Relaxed structures from a DFT study of the gas-phase ligand exchange ZrF4 + SiH(CH3)3 → ZrHF3 + SiF(CH3)3

They can include metastable forms and fragments. Learned potentials proposed many of the starting structures.

The reactants' complex (3 C, 4 F, 10 H, 1 Si and 1 Zr atoms, singlet), relaxed in ωB97X-D3(BJ):
19
pbc="F F F"
Zr -0.418 2.361 -1.44
F -0.766 2.795 0.391
F 1.232 1.456 -1.811
F -1.925 1.728 -2.426
F -0.105 4.075 -2.208
C 1.2 0.35 1.278
H 1.722 -0.341 1.96
H 0.72 1.132 1.886
H 1.957 0.817 0.631
Si -0.054 -0.608 0.29
H -0.844 0.347 -0.578
C 0.735 -1.823 -0.876
H -0.021 -2.347 -1.481
H 1.304 -2.58 -0.312
H 1.43 -1.308 -1.557
C -1.342 -1.389 1.387
H -0.875 -2.13 2.056
H -1.838 -0.631 2.014
H -2.114 -1.904 0.794
